Computed values

compound; space group; theory; formation energy [eV/atom]
ordered CdS₀.₅Se₀.₅; No. 156; MACE-MPA-0 (machine-learned potential); -0.64
Mg₂VBr₆; No. 162; DFT (PBEsol); -1.33
ordered Cd₀.₂Mg₀.₄Zn₀.₄O; No. 8; SevenNet-0 (machine-learned potential); -1.84
Nb₂VN₃; No. 31; DFT (PBE); -1.13